Calculated properties

* ordered Al₀.₅In₀.₅Se (#123): r2SCAN+SOC density of electronic states g(E) within roughly 0.4 eV on either side of the Fermi level 0.426 states/eV per atom, alloy formation enthalpy from the Fm3̄m parent compounds InSe and AlSe 51.48 meV/atom
* CsScCdI6 (P312): GGA-PBEsol elastic stiffness c33 11.68 GPa, elastic stiffness c44 4.02 GPa, νH 0.340, polycrystalline longitudinal sound velocity 1.972 km/s, aggregate shear-wave velocity VS 0.970 km/s, Debye temperature ΘD from the average sound velocity 90.13 K
* MAX-phase Ta₂GaC, +2.4% uniaxial deformation along [11̄00], cell otherwise fixed: GGA-PBEsol calculated energy gap 0.00 eV
* Sr₂SiSe₅ (#8): GGA-PBEsol wavenumber of the lowest-lying optical phonon at the Brillouin zone centre (negative if imaginary) 30.92 cm^-1